MgSnF4 (space group P-1, #2), (111) slab, outermost layer SnF, subsurface F, from the bulk band edges by HSE06 → electron affinity 1.7 eV
BaS3 (space group P2_12_12, #18), (111) slab, outermost layer S, subsurface Ba, from the bulk band edges by HSE06 → electron affinity 3.1 eV